Formula, Space group, System, Theory, Remark, Result
CaCoGa4, Pmma, -, SG4, -, density of electronic states g(E) within roughly 0.4 eV on either side of the Fermi level 0.326 states/eV per atom
ScPdSi, -, "(11-20) film, about 11 Å thick (on the ordered crystal's own axes), with Au for the outermost Pd", PBEsol, -, ⟨dNN⟩ 2.571 Å; height difference Δz between the highest and lowest atoms 8.542 Å; substituent–host NN distance in the slab 2.532 Å
(100)-oriented As2Be surface, P21/c, 8.4 Å thick layer, mTASK, -, electron affinity 3.14 eV
CN4Nb4Ta, I4mm, "neutral N-site vacancy (site 3 of 4), 50-site supercell", r2SCAN, "doubtful: the average over energy may be far from the value at the Fermi level itself, and can even change the other way", density of electronic states g(E) within roughly 0.4 eV on either side of the Fermi level 0.348 states/eV per atom
antiperovskite Yb3SnO, Pm-3m, "Bi substituting for Sn, 1 in 8", r2SCAN, doubtful, density of electronic states g(E) within roughly 0.4 eV on either side of the Fermi level 4.973 states/eV per atom
CsKC2N10O4, P1, -, HSE06, -, computed energy band gap 4.40 eV
MoO2Cl2, Pmc21, "sheet, 2 layers", mTASK, -, ionization energy 8.70 eV
ordered Sr1.5Ca0.5CuSb, P-4m2, -, r2SCAN, -, volume per atom 29.0 Å^3/atom
CaAuAs, P63mc, "neutral Ca vacancy, 24-atom cell, from the pure elements", HSE06, doubtful: it includes the strain energy of another functional's geometry, ΔEf 3.23 eV
FeRhSe2, P-4m2, "Te substituting for Se, 6.25% Te", rVV10, doubtful, lattice constant a 3.851 Å; lattice constant c 5.591 Å; mean dopant-site bond length (CN = 4) 2.621 Å; relative change in mean atomic volume 3.309 %
CsRbBr2F2, I4mm, -, r²SCAN+D3(BJ), -, mh* (harmonic average over directions) 2.424 m_e
Ti2Ni, Fd-3m, "Pt substituting for Ni, 1 in 8", AM05, -, density of electronic states g(E) within roughly 0.4 eV on either side of the Fermi level 1.411 states/eV per atom
(100)-oriented CrMoW surface, P4/nmm, 6.1 Å thick layer, HSE06, -, WF 3.74 eV
(110)-oriented AgCuHfIn surface, F-43m, 11.5 Å thick layer, PBEsol, doubtful, density of electronic states g(E) within roughly 0.2 eV on either side of the Fermi level 0.512 states/eV per atom
V3GaC2, P63/mmc, "neutral V vacancy (6-fold site), 48-atom cell, from the pure elements", BEEF-vdW, doubtful: it includes the strain energy of another functional's geometry, ΔEf 4.79 eV
TaZnAl2, P4/mmm, "neutral Ta vacancy, 32-atom cell, from the pure elements", MACE-MPA-0 (machine-learned potential), -, ΔEf 0.29 eV